Within r2SCAN+rVV10, MgB₄ (001) with a BaI₂ (001) overlayer is found to have a work of separation (WoS) of 0.564 J m⁻² and a d_min (film–substrate) of 2.76 Å.
Within r2SCAN with HSE06 band edges, the Bi/Ge (100) interface is found to have an electron injection barrier of 0.475 eV and a hole injection barrier of 0.177 eV.
a Ta (110) contact to TlSe (110) was studied in r2SCAN+rVV10 with HSE06 band edges (remark: this method failed a lab check: a barrier's change between two metals on one substrate), where its electron injection barrier equals -0.00710 eV and its hole injection barrier equals 0.530 eV.
I4/mcm W5Si3(110) on C2/m SrBi2O4(100) was studied in r2SCAN+rVV10, where its d_min (film–substrate) equals 1.81 Å and its interface dipole barrier equals 2.18 eV.
Within r2SCAN+rVV10, trigonal La₂O₃ (011̄1) with a Nd₂O₃ (011̄1) overlayer is found to have a work of separation (WoS) of 2.08 J m⁻², a d_min (film–substrate) of 2.32 Å and an interface dipole barrier of 0.151 eV.
a MgS/Zn₀.₃₁₂₅Cd₀.₆₈₇₅S₀.₉₃₇₅Se₀.₀₆₂₅ heterostructure, (001) orientation, at the in-plane lattice constant of GaAs was studied in HSE06+SOC, where its conduction band offset of Zn₀.₃₁₂₅Cd₀.₆₈₇₅S₀.₉₃₇₅Se₀.₀₆₂₅ with respect to MgS equals -1.21 eV, its valence band offset of MgS with respect to Zn₀.₃₁₂₅Cd₀.₆₈₇₅S₀.₉₃₇₅Se₀.₀₆₂₅ equals -1.07 eV, its calculated energy gap of MgS equals 4.53 eV and its calculated energy gap of Zn₀.₃₁₂₅Cd₀.₆₈₇₅S₀.₉₃₇₅Se₀.₀₆₂₅ equals 2.26 eV.
Within r2SCAN+rVV10, Pm-3m AuZn(100) on P4/mmm TlAlF4(001) (remark: this method failed a lab check: work of separation) is found to have a work of separation (WoS) of 0.411 J m⁻².
Within r2SCAN+rVV10, MnAl (201) with a Ni₂In₃ (0001) overlayer is found to have a work of separation (WoS) of 2.11 J m⁻², a d_min (film–substrate) of 2.56 Å and a Φ(Ni₂In₃) − Φ(MnAl) of 0.0425 eV.